Calculated properties

formula	system	method	remark	highest occupied level of the slab's upper half (relative to vacuum) [eV]	lowest unoccupied level of the slab's upper half (relative to vacuum) [eV]
Ge(110):H, one H on each top Ge atom, after substituting Br for 4.4 H per nm²	1.36 nm² slab cell	r²SCAN+rVV10	this method missed its lab check on level shifts	-5.46	-4.41
reconstructed hydroxylated tetragonal SrTiO3(001) with SrO termination, μ2-OH bridging two Sr plus lattice OH, after adsorption of 6.6 HF/nm²	1.21 nm² slab cell	r²SCAN+rVV10	a rebuilt layer, which a real surface needn't reach	-6.13	-3.45
Si(111), with one F on each top Si atom, after adsorbing 6.9 F per nm²	1.15 nm² cell	r²SCAN+rVV10	a rebuilt layer, which a real surface needn't reach; this method missed its lab check on level shifts	-6.93	-5.45
initially bare α-quartz SiO2(0001), closed by siloxane bridges, after replacing 2.8 O per nm² by 2 Cl each	1.44 nm² cell	r²SCAN+rVV10	a rebuilt layer, which a real surface needn't reach	-8.44	-2.29